Computed values

Task: estimate the ωB97M-V/SMD//B3LYP-D4 with no outer waters result for the aqueous equilibrium [Pt(OH)4(H2O)2] + C5H8O2 ⇌ [Pt(C5H7O2)(OH)3(H2O)2] + H2O (ligand, in any protonation state: acetylacetonate) (remark: not checked against measurements, and ωB97M-V/SMD's mean absolute error on binding constants is 9.3 log units).
Answer: logarithmic equilibrium constant log K at 25 °C 8.4 and ΔrG° at 25 °C -48.1 kJ/mol

Task: estimate the HSE06 hybrid DFT result for Sb on Y's site in cubic Y2O3 (Ia-3) (charge +1, spin 1/2, on the Y site with 6 O at a mean 2.28 Å, about C3 symmetry, nucleus: Sb with 6 O at 2.12 to 2.22 Å, part of the defect and with the most spin) (remark: this charge is never the stable one; the isotropic part lacks core polarization).
Answer: A_iso(¹²¹Sb) 15629 MHz and axial hyperfine parameter b of ¹²¹Sb (A∥ = A_iso + 2b) 22.0 MHz

Task: estimate the r2SCAN meta-GGA result for Ti grain-boundary diffusion in fcc Al along the Σ5 (210)[001] symmetric tilt boundary (remark: this method missed its lab check).
Answer: segregation energy from the Al lattice interior, most stable bulk site as reference (negative = stable segregation) -0.19 eV

Task: estimate the r²SCAN molecular dynamics result for the recoil ejection of HCl from the surface of HCl-modified hydroxylated m-HfO2(-111) (2.3 terminal + 2.3 bridging OH/nm², plus 6.1 HCl/nm²) (single trajectory, 0.3374 eV kick to the whole HCl along the outward normal, not covalently bound, Cl topmost, 1.31 nm² surface cell at 0 K).
Answer: Δr_max of the slab atoms as the ejected HCl comes clear 0.32 Å

Task: estimate the optB88-vdW//rev-vdW-DF2 result for MoOCl4* → MoCl4* + O* on Mo(321) precovered with 5.4 Al/nm² (periodic surface cell of 1.11 square nanometres) (remark: the same calculation in rev-vdW-DF2 missed its lab check on clean surfaces' barriers; an adsorbed state may be short-lived; it may split as it lands).
Answer: activation energy from the adsorbed reactant 0.33 eV

Q: What does r²SCAN molecular dynamics give for one impact of a neutral 25 eV Ar atom on single free layer of graphene (incident at 90° to the surface plane, undeflected path 0.76 Å from one C and 0.86 Å from a second, both in the topmost layer, target temperature 0 K, depth increasing inward from the highest host atom) (remark: one trajectory, not a mean)?
A: The instantaneous slab kinetic energy (t = 1.2 fs) is 0.00 eV, the instantaneous slab kinetic energy (t = 7.1 fs) is 0.00 eV, the instantaneous slab kinetic energy (t = 13.1 fs) is 0.10 eV, the instantaneous slab kinetic energy (t = 20 fs) is 2.05 eV, the instantaneous slab kinetic energy (t = 23.6 fs) is 4.81 eV and the instantaneous slab kinetic energy (t = 46.2 fs) is 10.91 eV.

Task: estimate the PBE0-D3(BJ)/SMD//B3LYP-D4 result for the wet-etch step in which HF and H3O⁺ in water jointly break the Zr-O bond of the ZrO2 cluster model Zr(OH)F2-OZr(OH)3 (reactants plus 3 explicit H2O, preformed etchant complex conc. 1 M, incoming group attaches to the metal first) (remark: this method missed its lab check; the metal has fewer neighbors than in many solids, so may react far more easily than its film; the metal may hold too few waters; ωB97M-V's barriers on metals are below measured ones; forms with a further bridge, which can be much lower, were left out).
Answer: activation free energy at 25 °C (largest rise from the reactants or any earlier minimum) 57.8 kJ/mol and lg(k/s⁻¹) per bond from Eyring theory at 25 °C and c(preassociated etchant) = 1 mol/L 2.7

Task: estimate the r²SCAN on r²SCAN+rVV10 geometries result for a C atom (in C4F3; bonded to C and F, and to O of the surface; C-C 1.34 Å, C-F 1.36 Å, C-surface O 1.26 Å) of reacted hexafluorobutadiene (split into 3 × F (on La) and C4F3 (on La and O)) on bare hexagonal La2O3(0001) (coverage 0.83 per nm²) (remark: other products may be lower; a little less sure, as it converged slowly).
Answer: Bader atomic charge q(C) in the core-hole final state, hole charge counted 0.21 e and core-hole-induced increase in the adsorbate's Bader electron count (overestimates CT) 0.90